DFT results

adsorbed Ir(CH3C(O)CHC(CH2)O)(C2H4)2 on the (100) surface of iridium by rev-vdW-DF2 (remark: a bond is so stretched that an adsorbate may be little more than its pieces) -> net charge of the adsorbed species by Bader analysis -0.33 e, ΔWF on adsorption, 1.86 nm² per adsorbate -1.10 eV, highest-frequency harmonic mode of the adsorbate 3112 cm-1